2H-WSe2 in P63/mmc, Nb on W's site next to interstitial H, 2H polytype, at the measured lattice, charge 0, C2v symmetry / DFT (PBEsol) / average distance between the defect H atom and 2 neighboring W atoms: 1.896 angstrom